Computed values

1. perovskite CaCsCl₃: r2SCAN+rVV10 calculated electronic band gap 6.11 eV
2. Sr2CeNpN4 (P2/m): HSE06 calculated electronic band gap 0.93 eV
3. ZrCeNaS₄ (Imma): HSE06 calculated electronic band gap 1.85 eV
4. Lu₂PbTe₄ (P2/m): HSE06 calculated electronic band gap 1.68 eV